(100)-oriented In3AsSb2 surface (No. 119), d_slab = 6.8 Å
functional: PBEsol
electron affinity χ: 4.51 eV

InSb, (110)-oriented film, around 9 Å in thickness
functional: PBE
electron affinity χ: 3.76 eV

(010)-oriented ordered InP0.6As0.4 surface (No. 8), d_slab = 6.4 Å
functional: PBE
electron affinity χ: 4.43 eV

(0001)-oriented CaMg2Bi2 surface (No. 164), d_slab = 7.6 Å
functional: PBE0@PBE
electron affinity χ: 2.63 eV